Computed values

crystal, system, method, remark, ZPE correction to the forward barrier (H) [eV], "zero-point vibrational energy (ZPVE) correction to the forward barrier height, deuterium case [eV]", zero-point energy correction to the reverse barrier for hydrogen [eV], ZPE(transition state) − ZPE(final state) for deuterium [eV], ZPE correction to ΔE_rxn with ordinary hydrogen (protium) [eV], "change in reaction energy due to zero-point energy, deuterated [eV]"
"germanium dangling bond with two Ge neighbors and one O neighbor, near the interface between Ge(001) and Al2O3", "0.9 Å into the Ge from interface 1, the upper (001) face of Ge against Al2O3, total charge -1, reaction: Ge-H + H in a bond of the channel → bare Ge + H2", r2SCAN meta-GGA, one path at one site in one model; the reactants have a lower arrangement; only H's modes are counted; not checked against measurements, -0.087, -0.061, -0.016, -0.011, -0.071, -0.050